Calculated properties

cesium iron oxide Cs6Fe2O5 (C2/m, no. 12) by r²SCAN -> ΘCW -375 K
potassium thallium rhodium bromide K2TlRhBr6 (R-3, no. 148) by r²SCAN+rVV10 -> m*_DOS (electrons) 4.0 m_e, CB effective density of states at 300 K 2e+20 cm⁻³, energy separation between the two lowest conduction bands 0.00 eV, valence-band hole effective mass 5.1 m_e, m*_DOS,h 10 m_e, effective density of states in the valence band at 300 K 8.2e+20 cm⁻³